First-principles data

cyclo[CH2CH2CH2CHCHCH]* on Rh(100) by rev-vdW-DF2 => shortest bond from adsorbate C to surface Rh 2.13 Å, shortest bond from adsorbate H to surface Rh 2.00 Å, longest C-C bond length within the adsorbate 1.53 Å